Calculated properties

Crystal & Symmetry & Case & Theory & Result \\
\hline
TiTaIrNi5 & Pmm2 & -0.5% biaxial strain in the (010) plane & r2SCAN & lattice parameter a 3.631 Å; b 3.730 Å; lattice parameter c 7.206 Å; ρ 12.16 g/cm³; average nearest-neighbor distance ⟨d_NN⟩ 2.538 Å; shortest Ir–neighbor distance in the first coordination shell 2.556 Å \\
Al2OTeCl2 & Pmmn & at 1 GPa & r²SCAN+rVV10 & lattice parameter a 3.236 Å; b 5.315 Å; lattice parameter c 13.58 Å; ρ 3.819 g/cm³; average nearest-neighbor distance ⟨d_NN⟩ 2.241 Å; average Al-site bond length (2 nearest neighbors) 2.087 Å \\
Li2SOH2 & Pmn21 & - & HSE06 & lattice parameter a 5.505 Å; b 4.709 Å; lattice parameter c 5.127 Å; ρ 1.598 g/cm³; average nearest-neighbor distance ⟨d_NN⟩ 1.433 Å \\
SrCaS2O8 & R-3 & -0.8% uniaxial strain along [0001] & HSE06 & lattice parameter a 4.986 Å; lattice parameter c 21.82 Å; ρ 3.391 g/cm³; average nearest-neighbor distance ⟨d_NN⟩ 1.654 Å; shortest O–neighbor distance in the first coordination shell 1.465 Å; distance from oxygen to the furthest atom in its first coordination sphere 1.468 Å \\
MoNbTi2S8 & Pmm2 & uniaxial strain ∥ [100]: -1% & r²SCAN+rVV10 & lattice parameter a 3.266 Å; b 12.17 Å; lattice parameter c 5.736 Å; ρ 3.940 g/cm³; average nearest-neighbor distance ⟨d_NN⟩ 2.424 Å; shortest S–neighbor distance in the first coordination shell 2.421 Å \\
Cu5NiCo & Cm & - & PBEsol & lattice parameter a 8.292 Å; b 2.470 Å; lattice parameter c 7.573 Å; ρ 9.377 g/cm³; average nearest-neighbor distance ⟨d_NN⟩ 2.470 Å; cell angle beta (conventional cell) 96.30 ° \\
ordered Cs1.5Na0.5S & P-4m2 & - & r2SCAN & lattice parameter a 5.585 Å; lattice parameter c 7.863 Å; ρ 3.289 g/cm³; average nearest-neighbor distance ⟨d_NN⟩ 3.389 Å \\
Pb3Mg2S3Se2 & Imm2 & - & HSE06 & lattice parameter a 4.019 Å; b 5.856 Å; lattice parameter c 20.65 Å; ρ 6.317 g/cm³; average nearest-neighbor distance ⟨d_NN⟩ 2.751 Å; shortest Se–neighbor distance in the first coordination shell 2.871 Å \\
PbBa2Br3I3 & P-62m & - & HSE06 & lattice parameter a 8.614 Å; lattice parameter c 5.015 Å; ρ 5.680 g/cm³; average nearest-neighbor distance ⟨d_NN⟩ 3.345 Å \\
NbCr2TiO8 & C222 & at 6 gigapascals & r2SCAN & lattice parameter a 5.349 Å; b 9.331 Å; lattice parameter c 5.341 Å; ρ 4.644 g/cm³; average nearest-neighbor distance ⟨d_NN⟩ 1.912 Å; shortest O–neighbor distance in the first coordination shell 1.885 Å \\
Al3Cu3Ag2Ni2 & Cm & - & r2SCAN & lattice parameter a 12.52 Å; b 3.898 Å; lattice parameter c 6.050 Å; ρ 7.264 g/cm³; average nearest-neighbor distance ⟨d_NN⟩ 2.433 Å; cell angle beta (conventional cell) 110.5 ° \\
Ga4TeSeS2 & - & two-dimensional crystal & PBEsol & lattice parameter a 3.754 Å; b 6.458 Å; average nearest-neighbor distance ⟨d_NN⟩ 2.407 Å; out-of-plane distance between the outermost atoms 5.037 Å; shortest Te–neighbor distance in the first coordination shell 2.611 Å; distance from tellurium to the furthest atom in its first coordination sphere 2.629 Å \\